{"formula": "orthorhombic Ba2OI2", "sg": "Ibam", "xc": "r2SCAN+rVV10", "u_rms(Ba) along a at 298 K [angstrom]": 0.147, "rms vibrational amplitude of Ba in the b direction at 298 K [angstrom]": 0.133, "rms displacement of Ba along c at 298 K [angstrom]": 0.113, "u_rms(O) along a at 298 K [angstrom]": 0.135, "rms vibrational amplitude of O in the b direction at 298 K [angstrom]": 0.135, "rms displacement of O along c at 298 K [angstrom]": 0.109}